1. a (111) superlattice of perovskite SrZrO3 and BaZrO3, 1 and 1 cation planes in turn, stress-free: HSE06 on r²SCAN+rVV10 geometries (remark: not checked against measurements) E_form from 0.5 perovskite-type SrZrO₃ and 0.5 perovskite-type BaZrO₃ 60.7 meV per formula unit